According to LAK on r2SCAN geometries, an In atom (bonded to 7 O at 2.13 to 2.59 Å) in amorphous multicomponent oxide with In, Ga and Zn cations in a mole ratio of 1:2:1 (defect-free, quenched sample 5) (remark: such values missed their lab check, which had only other elements; a learned potential made the glass; the sign means little, as η is near 1) has a ¹¹⁵In C_Q of -196 MHz.
At the LAK on r2SCAN geometries level, an In atom (bonded to 4 O and 1 H; to 5 O without the defect; 2.39 Å from the defect) at an O vacancy holding two H (charge +2; as one H on metal and a hydroxyl; the missing O was bonded to 4 In; nearest metals In at 2.0 Å, In at 2.3 Å, In at 2.4 Å, In at 2.9 Å and In at 4.0 Å) in a-In₂O₃ (remark: such values missed their lab check, which had only other elements; a learned potential made the glass) shows a ¹¹⁵In C_Q of -178 MHz.
At the HSE06 on r2SCAN geometries level, an In atom (bonded to 6 O; 3.30 Å from the defect) at an O vacancy holding two H (charge 0; as two H on metals; the missing O was bonded to 1 In, 1 Ga and 1 Zn; nearest metals Ga at 1.8 Å, Zn at 1.9 Å, In at 2.2 Å, Ga at 3.2 Å and Ga at 3.5 Å) in amorphous multicomponent oxide with In, Ga and Zn cations in a mole ratio of 3:2:1 (remark: such values missed their lab check, which had only other elements; a learned potential made the glass; the sign means little, as η is near 1) shows a ¹¹⁵In C_Q of -238 MHz.
According to HSE06 on r2SCAN geometries, an In atom (bonded to 5 O; 3.17 Å from the defect) at an O vacancy holding one H (charge -1; as H on metal; the missing O was bonded to 3 In and 1 Ga; nearest metals Ga at 1.6 Å, In at 1.8 Å, In at 2.3 Å, In at 2.7 Å and In at 3.4 Å) in amorphous multicomponent oxide with In, Ga and Zn cations in a mole ratio of 3:1:1 (remark: such values missed their lab check, which had only other elements; a learned potential made the glass; metals trap two of the electrons, and in HSE06 such forms are almost never as stable as charge +1) has a ¹¹⁵In C_Q of 212 MHz.